Computed values

## CaZrIr₂ (space group No. 123), neutral vacancy on the calcium sublattice (V_Ca), 32-site supercell
DFT (LDA) results
electronic density of states near the Fermi level (within about 0.4 eV): 0.408 states/eV per atom

## MgScIrNi (110) surface (space group No. 216), 4.4 Å thick layer
DFT-HSE06 results
electronic density of states near the Fermi level (within about 0.2 eV): 0.305 states/eV per atom

## CuAsF5 (space group C2/c)
HSE06+D3 results
remark: not the ground state
theoretical bandgap: 4.06 eV

## Ba₄MgIn (110) surface (space group No. 123), 9.0 Å thick layer
DFT-r2SCAN results
⟨dNN⟩: 3.639 Å
height difference between the highest and lowest nuclei in the film: 6.111 Å
smallest interatomic separation: 3.582 Å

## Ti₂Hf₂MoC₅ (space group No. 166), vanadium-for-hafnium substitution, 1 out of 8
DFT-r2SCAN results
energy of substitution: 1.43 eV

## Sr₃PtAlIn₂Sn₂ (space group No. 38)
MACE-MPA-0 (machine-learned potential) results
isotropic shear modulus μ (Hill approximation): 23.74 GPa
E_Hill: 60.51 GPa
max. Γ phonon freq. (computed cell): 200.0 cm-1
alloy formation enthalpy from the P-62m parent compounds Sr₃PtIn₃Sn₂ and Sr₃PtAl₃Sn₂: -7.746 meV atom⁻¹
Poisson's ratio (Voigt–Reuss–Hill average): 0.274
longitudinal sound speed in the polycrystalline material: 3.457 km/s

## Hf2MnRh (space group P4/mmm)
DFT-PBEsol results
elastic stiffness constant C33: 335.1 GPa
elastic stiffness constant C44: 66.36 GPa
Poisson's ratio (Voigt–Reuss–Hill average): 0.316
longitudinal sound speed in the polycrystalline material: 4.720 km/s
polycrystalline transverse sound velocity: 2.450 km/s
θD^el: 324.7 K

## HfPtAl (space group No. 189)
MS2 results
ΔEf: -1.04 eV/atom

## Ca₂PdCuAl₄ (space group No. 38)
DFT-r2SCAN results
cell volume per atom: 19.5 Å³ per atom

## La₂Pd₆Sn (space group No. 147), neutral palladium self-interstitial (Pdᵢ), 27-site supercell
DFT-PBEsol results
remark: doubtful: the average over energy may be far from the value at the Fermi level itself, and can even change the other way
electronic density of states near the Fermi level (within about 0.4 eV): 0.469 states/eV per atom

## Hf₃Si₃N₈ (space group No. 5), indium-for-silicon substitution (In_Si) (site 2 of 2), 1 out of 6
LAK results
net spin magnetization integrated over the cell: 1 Bohr magnetons
maximum atom-resolved spin moment: 0.189 Bohr magnetons

## BaYPd2Ga2 (space group P-3m1)
PET-MAD-S 1.6 (machine-learned potential) results
ΔEf: -0.82 eV/atom

## A15 V₃Pt (space group No. 223)
DFT-r2SCAN results
ΔEf: -0.49 eV/atom

## AgIn₂AsS₂ (space group No. 119), tellurium-for-arsenic substitution (Te_As), 1 out of 5
r2SCAN-L results
remark: doubtful: it includes the strain energy of another functional's geometry
energy of substitution: 0.54 eV

## TiCo2Al, (100) film, about 9 Å thick (on the ordered crystal's own axes), with Ga for the outermost Al
DFT-PBEsol results
remark: doubtful: the cells may be in different spin or electronic states, so their differences needn't come from the stated change
total magnetic moment per atom: 0.13 μB/atom

## FeIr3 (space group P4/mmm), Pd substituting for Fe, 1 in 8
DFT-r2SCAN results
remark: doubtful
net spin magnetization integrated over the cell: 4.196 Bohr magnetons

## Cu₂InAlO₄ (space group No. 51), neutral copper-on-indium antisite defect (Cu_In), 32-atom host supercell, chemical potentials taken from the elemental phases
r2SCAN+D4 results
E_f: 2.56 eV

## Rh₃PtAl₄ (space group No. 123)
DFT-r2SCAN results
theoretical bandgap: 0.00 eV

## RuCo (space group No. 166)
r2SCAN+rVV10 results
electronic density of states near the Fermi level (within about 0.4 eV): 1.042 states/eV per atom
DOS spin polarization near EF: -16.71 %
maximum atom-resolved spin moment: 2.047 Bohr magnetons

## CuInGa₃ (space group No. 11)
MS1 results
electronic density of states near the Fermi level (within about 0.2 eV): 0.321 states/eV per atom

## tetragonal scheelite BiVO₄, cadmium-for-bismuth substitution (Cd_Bi), 1 out of 4
DFT-r2SCAN results
a-axis length: 5.079 Å
unit-cell edge length c: 11.45 Å
mean distance between the dopant and its 8 nearest neighbours: 2.430 Å
relative change in volume per atom: -3.095 %

## NbW₂Mo (110) surface (space group No. 225), 11.2 Å thick layer
DFT-PBEsol results
work function Φ: 4.66 eV

## RuAl2 (space group Fddd), (001) surface, 4.4 Å film
DFT-PBEsol results
work function Φ: 4.59 eV

## Nb₂B₃ (001) surface (space group No. 63), 4.7 Å thick layer
HSE12s results
work function Φ: 4.49 eV